orthorhombic RhV [Cmmm], -0.75% uniaxial strain along [010] | revTPSS | electronic DOS in a window of about ±0.2 eV centered on the Fermi energy 0.732 states/eV per atom | average band velocity magnitude at E_F 2.790 10⁵ m/s
hexagonal Ge2Nb3Pt3Si [P-62m] | PBEsol | electronic DOS in a window of about ±0.2 eV centered on the Fermi energy 0.775 states/eV per atom
tetragonal KO6Ru2Sc [P4/mmm], at 12 GPa | PBEsol | electronic DOS in a window of about ±0.2 eV centered on the Fermi energy 0.572 states/eV per atom
Heusler CuNi2Sn, +3% shear strain between [110] and [001] | r²SCAN+rVV10 | electronic DOS in a window of about ±0.2 eV centered on the Fermi energy 0.513 states/eV per atom | average band velocity magnitude at E_F 6.476 10⁵ m/s | E(ε) − E(0) 3.649 meV per atom | σ_shear 3.076 GPa
hexagonal AuK2 [P6/mmm], on the lattice of K2Cu | rMS-RPBEl | electronic DOS in a window of about ±0.2 eV centered on the Fermi energy 0.406 states/eV per atom | average band velocity magnitude at E_F 6.205 10⁵ m/s
orthorhombic AgCu4Ga [Cmmm], on the lattice of Au4AgGa | LDA (VWN) | electronic DOS in a window of about ±0.2 eV centered on the Fermi energy 0.354 states/eV per atom
cubic CuLaO3 | LDA | electronic DOS in a window of about ±0.2 eV centered on the Fermi energy 0.216 states/eV per atom
monoclinic Pt3Se4 [C2/m] | PBEsol | electronic DOS in a window of about ±0.2 eV centered on the Fermi energy 0.420 states/eV per atom | G_H 21.83 GPa | VRH-averaged elastic modulus E 60.83 GPa | polycrystalline Poisson's ratio ν (Hill average) 0.394 | polycrystalline longitudinal sound velocity 3.370 km s⁻¹ | aggregate shear-wave velocity V_S 1.413 km s⁻¹
rhombohedral AlMoW6 [R-3m] | PBEsol | electronic DOS in a window of about ±0.2 eV centered on the Fermi energy 0.546 states/eV per atom | G_H 117.6 GPa | VRH-averaged elastic modulus E 310.1 GPa | C11 455.3 GPa | C12 216.7 GPa | C13 185.6 GPa
tetragonal InMnNi6 [P4/mmm] | PBEsol | electronic DOS in a window of about ±0.2 eV centered on the Fermi energy 1.014 states/eV per atom | spin polarization ratio near the Fermi energy -22.28 % | maximum local spin moment 3.061 Bohr magnetons | MAE per atom (> 0 for easy axis) -0.023 meV per atom | magnetocrystalline anisotropy energy per unit volume (positive values favor an easy axis) -0.315 MJ/m³ | local orbital moment on the most magnetic species 0.016 Bohr magnetons
cubic BN3Zr4 [Pm-3m], at 8 GPa | PBEsol | electronic DOS in a window of about ±0.2 eV centered on the Fermi energy 0.305 states/eV per atom
tetragonal MoTa6 [I4/mmm], at 3 GPa | r2SCAN | electronic DOS in a window of about ±0.2 eV centered on the Fermi energy 1.121 states/eV per atom
Zr2CoNi3Ge3 [Amm2] | optB88-vdW | electronic DOS in a window of about ±0.2 eV centered on the Fermi energy 0.678 states/eV per atom
Ge3SSe3Te2 [P3m1], -2.4% biaxial strain in the (0001) plane | rev-vdW-DF2 | electronic DOS in a window of about ±0.2 eV centered on the Fermi energy 0.447 states/eV per atom | mean biaxial stress (tension positive) -3.051 GPa
cubic Ag4ScSn [F-43m] | PBEsol | electronic DOS in a window of about ±0.2 eV centered on the Fermi energy 0.676 states/eV per atom
h-Al2Ti, at 1.5 GPa | r²SCAN-L | electronic DOS in a window of about ±0.2 eV centered on the Fermi energy 0.425 states/eV per atom
rhombohedral C3CrTaW2 [R3m], on the lattice of TaNbW2C3 | r2SCAN | electronic DOS in a window of about ±0.2 eV centered on the Fermi energy 0.645 states/eV per atom
MoMnFeZn [F-43m] | rVV10 | electronic DOS in a window of about ±0.2 eV centered on the Fermi energy 0.959 states/eV per atom | average band velocity magnitude at E_F 1.835 10⁵ m/s | spin polarization ratio near the Fermi energy -75.90 % | maximum local spin moment 0.689 Bohr magnetons
hexagonal CoGa3Ge2Sc3 [P-62m] | LDA | electronic DOS in a window of about ±0.2 eV centered on the Fermi energy 0.318 states/eV per atom
TiP-type AsHf [P63/mmc], +3% biaxial strain in the (0001) plane, other dimensions held | LDA | electronic DOS in a window of about ±0.2 eV centered on the Fermi energy 0.308 states/eV per atom | E(ε) − E(0) 29.20 meV per atom | mean biaxial stress (tension positive) 8.051 GPa
orthorhombic Al5Co2CuNi2 [Amm2] | PBEsol | electronic DOS in a window of about ±0.2 eV centered on the Fermi energy 0.461 states/eV per atom
rhombohedral Ta2V3W [R-3m], +2% biaxial strain in the (11-20) plane | PBEsol (remark: doubtful: the average over energy may be far from the value at the Fermi level itself, and can even change the other way) | electronic DOS in a window of about ±0.2 eV centered on the Fermi energy 0.536 states/eV per atom
B2 AlPd, +1.6% biaxial strain in the (001) plane, other dimensions held | HSE06 | electronic DOS in a window of about ±0.2 eV centered on the Fermi energy 0.263 states/eV per atom | average band velocity magnitude at E_F 12.69 10⁵ m/s | E(ε) − E(0) 8.033 meV per atom | mean biaxial stress (tension positive) 5.287 GPa
tetragonal CoFe2Ni [I4/mmm] | WC | electronic DOS in a window of about ±0.2 eV centered on the Fermi energy 1.283 states/eV per atom | average band velocity magnitude at E_F 2.504 10⁵ m/s | spin polarization ratio near the Fermi energy -9.15 % | maximum local spin moment 2.409 Bohr magnetons | MAE per atom (> 0 for easy axis) 0.052 meV per atom | magnetocrystalline anisotropy energy per unit volume (positive values favor an easy axis) 0.781 MJ/m³